Computed values

[rev-vdW-DF2] SSb2 (P-3m1): formation energy = -0.13 eV per atom
[r²SCAN] C2Sc2W (010) (C2/c): surface energy = 2.04 J/m²
[r2SCAN+rVV10] HfMgN2 (I4_1/amd): theoretical band gap = 1.16 eV
[r²SCAN] MgSc4Zn5 (111) (P4/mmm): surface energy = 1.37 J/m²
[HSE] Ag2CdS3SeSi (Cm): theoretical band gap = 1.90 eV
[r²SCAN] rankinite (Ca3O7Si2), (10-2) surface plane: surface energy = 1.01 J/m²
[r²SCAN] La2Pt4Ga3 (Cmce): bulk modulus = 123 GPa
[r²SCAN] HfOsSi (121) (Ima2): surface energy = 2.62 J/m²
[HSE] GaO4V (I-4): theoretical band gap = 4.94 eV
[Boltzmann equation in r2SCAN] Ge2O6Ti (P4_2/mnm): share of the lattice thermal conductivity that is tunnelling between modes at 300 K by the Boltzmann equation in r2SCAN = 4.33 %, ratio of the best direction's lattice thermal conductivity to the worst's at 300 K by the Boltzmann equation in r2SCAN = 1.26, lattice thermal conductivity in r2SCAN at 300 K in the worst direction = 15.9 W/(m K), mean width of the phonons, as a share of their frequency, at 300 K by the Boltzmann equation in r2SCAN = 1.66 %, mean lattice thermal conductivity at 300 K by the Boltzmann equation in r2SCAN = 17.33 W/(m K)
[PBEsol, for the best-conducting or the mean polarisation] OSn2Zr6 (P4/mnc), wavelength: 555, thickness: 200 (remark: above a zero of ε1 at 0.44 eV that is too damped to count): energy of the lowest plasmon for the best-conducting or the mean polarisation = 15.78 eV
[Boltzmann equation in r2SCAN+rVV10] Mg4Te5Zn (R3m): share of the lattice thermal conductivity that is tunnelling between modes at 300 K by the Boltzmann equation in r2SCAN = 1.23 %, ratio of the best direction's lattice thermal conductivity to the worst's at 300 K by the Boltzmann equation in r2SCAN = 1.19, lattice thermal conductivity in its worst direction at 300 K by the Boltzmann equation in r2SCAN = 7.61 W/(m K), mean width of the phonons, as a share of their frequency, at 300 K by the Boltzmann equation in r2SCAN = 0.97 %, mean lattice thermal conductivity in r2SCAN with dispersion forces at 300 K = 8.6 W/(m K)
[HSE06+D3] Cu2ZnIn2S5 (C222): formation energy = -0.69 eV per atom
[r²SCAN] AuPd2Zr2 (I4/mmm): formation energy = -0.71 eV per atom
[Boltzmann equation in r2SCAN+U] GdCuO2 (R-3m) (remark: without scattering by spins): ratio of the lattice thermal conductivity in r2SCAN+U at 300 K in the best direction to that in the worst = 1.03, lattice thermal conductivity in r2SCAN+U at 300 K in the worst direction = 17.85 W/(m K), mean lattice thermal conductivity at 300 K by the Boltzmann equation in r2SCAN+U = 18.03 W/(m K)
[r2SCAN+U] CaFeO6Te (P312) (remark: the magnetic order is undecided): largest atomic moment = 3.39 μB, magnetisation = 0.41 T, lead of parallel spins over the best other order = 0.0 meV per magnetic atom
[r²SCAN] MnO3Rb3 (P2_1/c) (remark: without scattering by spins): lattice thermal conductivity along a at 300 K by the Boltzmann equation in r2SCAN = 1.00 W/(m K), lattice thermal conductivity along b at 300 K by the Boltzmann equation in r2SCAN = 0.84 W/(m K), lattice thermal conductivity along c at 300 K by the Boltzmann equation in r2SCAN = 1.20 W/(m K), mean lattice thermal conductivity with one isotope of each element at 300 K by the Boltzmann equation in r2SCAN = 1.03 W/(m K), lattice thermal conductivity in its best direction at 300 K by the Boltzmann equation in r2SCAN = 1.32 W/(m K)
[r²SCAN] NbMo3 (Immm), (114) surface: work function = 4.14 eV
[r2SCAN+rVV10] CuIn5S8 (100) (F-43m): surface energy = 0.48 J/m²
[r2SCAN+U] Cr10Fe5Li3O24 (Cm): free path beyond which half of the heat is carried at 300 K by the Boltzmann equation in r2SCAN+U = 191.0 nm, share of the heat-carrying phonons' scattering that is by four-phonon collisions at 300 K by the Boltzmann equation in r2SCAN+U = 2.3 %
[HSE] S3TeZn4 (P-43m): theoretical band gap = 2.27 eV
[Meep, on r2SCAN] Fe4CoAl5 (P4/mmm): wire-grid extinction ratio at 193 nm = 24.8 dB, wire-grid transmittance at 193 nm = 31 %
[r²SCAN] La3O14Ti4Y (R-3m): magnetic moment = 0.00 μB per atom
[phonons at Γ and the response to a field (r2SCAN+rVV10)] Mg4Se5Zn (I-4), temperature: 600, bands: hse06, carriers: electrons, doping: 19: static permittivity, as AMSET was given it = 7.1, polar phonon's effective energy = 39 meV